When beta-silver orthovanadate is calculated with r2SCAN + SOC (remark: The undoped crystal's own electrons and holes change the coefficient by 10 μV/K or more up to 10¹⁸ per cm³ at 600 K and up to 10¹⁹ at 900 K, and the second set's often at heavier doping and lower temperature too. Those values, of which some even have their sign reversed, hang on the gap, and on giving electrons and holes the same relaxation time. r2SCAN usually makes a gap too narrow. HSE06 gives these bands a gap of 1.98 eV), the intrinsic charge-carrier density (n$_i$, 600 K) is 5.6e+16 cm^-3 and the intrinsic charge-carrier density (n$_i$, 900 K) is 1.6e+18 cm^-3.

We ran HSE06 + SOC on Ca$_3$P$_4$ (Fdd2) and found that its intrinsic charge-carrier density (n$_i$, 900 K) is 3.7e+16 cm^-3.

We ran r2SCAN + SOC on AgIn$_5$Se$_8$ (P$\bar{4}$2m) (remark: The undoped crystal's own electrons and holes change the coefficient by 10 μV/K or more up to 10¹⁸ per cm³ at 600 K and up to 10¹⁹ at 900 K, and the second set's often at heavier doping and lower temperature too. Those values, of which some even have their sign reversed, hang on the gap, and on giving electrons and holes the same relaxation time. r2SCAN usually makes a gap too narrow. HSE06 gives these bands a gap of 1.19 eV) and found that its intrinsic charge-carrier density (n$_i$, 600 K) is 7.6e+16 cm^-3 and its intrinsic charge-carrier density (n$_i$, 900 K) is 1.2e+18 cm^-3.

When SrMg$_2$Bi$_2$ (P$\bar{3}$m1) is calculated with HSE06 + SOC, the intrinsic charge-carrier density (n$_i$, 300 K) is 8.8e+13 cm^-3, the intrinsic charge-carrier density (n$_i$, 600 K) is 7.4e+16 cm^-3 and the intrinsic charge-carrier density (n$_i$, 900 K) is 1.2e+18 cm^-3.